DFT results

According to r²SCAN, ZnP2 [Pna21] (at 600 K) has a median mean free path (MFP) of heat-conducting phonons of 190 nm, a median velocity of the phonons responsible for heat conduction of 3.2 km/s and a median τ of heat-carrying phonons of 45 ps.